First-principles data

PtNi7Ge2Si6 in Pm, -1.2% biaxial strain in the (010) plane / PBEsol / longest Si bond length in the first coordination shell: 2.767 Å / strain perpendicular to the (010) plane: 1.684 %
ZrTi3Si4 in Pmm2 / PBE / longest Si bond length in the first coordination shell: 3.234 Å
sinoite (Si₂N₂O), uniaxially strained by +2% along [010] / PBE / longest Si bond length in the first coordination shell: 1.750 Å / average transverse strain: -0.356 %
ordered Si₀.₅Ge₂.₅N₄ in Pm, No. 6, -1% (010) biaxial strain / PBEsol / longest Si bond length in the first coordination shell: 1.778 Å / strain perpendicular to the (010) plane: 0.473 %